r2SCAN+rVV10 run on bare Ru(0001) surface, FC6H4NH2 adsorbed, slab cell with a surface area of 1.01 nm² finished: shortest distance from the molecule's C to the surface's Ru = 2.09 Å, shortest distance from the molecule's N to the surface's Ru = 2.22 Å, elongation of the molecule's most stretched C-C bond on adsorption = 5 %, net Bader charge of the adsorbed molecule = -0.41 e